Calculated properties

| formula | symmetry | case | functional | formation energy [eV] |
|---|---|---|---|---|
| rhombohedral ScAl2InO6 | R3, #146 | neutral point defect In_Sc, 40-site supercell, all Δμ = 0 relative to the elemental phases | MACE-MPA-0 (machine-learned potential) | 4.97 |